Simulation summary

Formula & Space group & System & Theory & Remark & Result & lab value \\
\hline
Lu$_{2}$GaScO$_{6}$ & P-6m2 & +1.5% shear strain between [11-20] and [1-100] & LDA & - & hole mass (harmonic mean over directions) 1.403 m_e; energy relative to the unstrained cell 0.584 meV/atom; shear stress 1.030 GPa & - \\
ZnCdGe$_{2}$O$_{6}$ & R3 & - & PBE & doubtful & hole mass (harmonic mean over directions) 2.885 m_e & - \\
SnSi2O6 & C222 & - & BLYP & doubtful & hole mass (harmonic mean over directions) 1.792 m_e & - \\
ordered AlP$_{0.375}$As$_{0.625}$ & P2 & - & r2SCAN & - & hole mass (harmonic mean over directions) 0.306 m_e & - \\
open-framework Si (Si24) & Cmcm & -3.6% uniaxial strain along [010] & PBEsol & doubtful: the gap is so narrow that the bands may be inverted & hole mass (harmonic mean over directions) 0.283 m_e & unstrained Si (Fd-3m): hole mass = 0.537 m_e \\
CdInAlO$_{4}$ & Imma & +4.5% biaxial strain in the (001) plane & LDA & - & hole mass (harmonic mean over directions) 1.440 m_e & - \\
MgZnGe$_{2}$O$_{6}$ & R3 & - & revPBE & doubtful & hole mass (harmonic mean over directions) 2.886 m_e & - \\
Ga$_{2}$AlP$_{2}$As & P3m1 & -1.2% biaxial strain in the (0001) plane & PBE & - & hole mass (harmonic mean over directions) 0.219 m_e; energy relative to the unstrained cell 3.410 meV/atom; mean in-plane stress, positive in tension -2.135 GPa & - \\
Mg$_{3}$Cd$_{2}$Zn$_{3}$S$_{8}$ & Cmm2 & - & r2SCAN & - & hole mass (harmonic mean over directions) 0.561 m_e & - \\
In$_{2}$Ga$_{3}$P$_{4}$As & Imm2 & +1.6% biaxial strain in the (010) plane, other dimensions held & revPBE & - & hole mass (harmonic mean over directions) 0.128 m_e & - \\
HgZn5Te6 & Cm & - & MS2 & - & hole mass (harmonic mean over directions) 0.186 m_e & - \\
Sr$_{2}$HfTiO$_{6}$ & C2/m & - & optB88-vdW & doubtful & hole mass (harmonic mean over directions) 1.785 m_e & - \\
Rb$_{2}$Au$_{2}$Hf$_{2}$PN$_{3}$ & Fmm2 & - & vdW-DF-cx & - & hole mass (harmonic mean over directions) 0.485 m_e & - \\
rock-salt RbF & Fm-3m & - & AM05 & doubtful & hole mass (harmonic mean over directions) 3.256 m_e & - \\
Zn$_{5}$SSe$_{2}$Te$_{2}$ & Imm2 & -2.4% uniaxial strain along [100], other dimensions held & LDA & - & hole mass (harmonic mean over directions) 0.197 m_e & - \\
ordered Ge$_{0.5}$Si$_{0.5}$O$_{2}$ & P2$_{1}$/c & +2.25% uniaxial strain along [001] & r2SCAN & - & hole mass (harmonic mean over directions) 1.336 m_e; energy relative to the unstrained cell 4.469 meV/atom; uniaxial stress, positive in tension 7.841 GPa & - \\